First-principles data

Task: estimate the HLE17 result for MnCo2Ga3 in P4/mmm (-1.2% biaxial strain in the (110) plane).
Answer: net spin moment 0.70 μB/atom

Q: What does PBEsol+SOC give for the Pd-Ni compound PdNi₄ in I4/m?
A: The net spin moment is 0.58 μB/atom.

Q: What does PBEsol give for the Ba-Ni-Ag compound BaNi₃Ag₂ in P6/mmm (at the lattice parameters of BaPt₃Ag₂)?
A: The net spin moment is 0.00 μB/atom.

Task: estimate the OFR2 result for the lithium iron tin oxide LiFeSn₂O₆ in R3 (remark: not the ground state).
Answer: net spin moment 0.50 μB/atom

Task: estimate the TASK result for the Mn-Bi compound Mn₂Bi in P4/nmm (remark: not the ground state).
Answer: net spin moment 2.88 μB/atom

Q: What does PBEsol+SOC give for the strontium chromium antimonide SrCr₂Sb₂ in P3̄m1?
A: The net spin moment is 1.59 μB/atom.

Task: estimate the r2SCAN result for 1T-vanadium disulfide (uniaxially strained by +2.4% along [112̄0]).
Answer: net spin moment 0.33 μB/atom

Q: What does r2SCAN+SOC give for pyrochlore V₂Lu₂O₇ (at a pressure of 12 GPa)?
A: The net spin moment is 0.18 μB/atom.
When V2Lu2O7 (pyrochlore, Fd-3m) at ambient pressure is measured, the saturation moment per atom is 0.169 μB (4.2 K).

Task: estimate the r2SCAN+rVV10 result for Fe4Ag5 in I4/mmm.
Answer: net spin moment 1.27 μB/atom

Q: What does vdW-DF-cx give for Pd5Ni in P4/mmm?
A: The net spin moment is 0.38 μB/atom.

Q: What does HISS give for the Cu-Rh-Zn compound CuRh₂Zn in I4̄m2?
A: The net spin moment is 0.35 μB/atom.

Q: What does rVV10 give for VMoS₂Se₂ in P3m1 (at a pressure of 4 GPa)?
A: The net spin moment is 0.13 μB/atom.

Task: estimate the PBEsol result for the Hf-Al-Mn compound HfAl₂Mn₃ in P4/mmm ([100], [001] shear strain component = +5.4%).
Answer: net spin moment 0.78 μB/atom

Q: What does WC give for the gold chromium oxide Au₂CrO₂ in P3̄m1 (+1% equibiaxial strain in (0001), other strain components zero) (remark: doubtful: the k-mesh, or the interpolation on it, may be too coarse)?
A: The net spin moment is 0.54 μB/atom.

Task: estimate the OFR2 result for the sodium ruthenium bromide Na₂RuBr₆ in Fm3̄m.
Answer: net spin moment 0.22 μB/atom

Task: estimate the r2SCAN result for the lanthanum iron silicide LaFe₂Si in C2/m.
Answer: net spin moment 0.87 μB/atom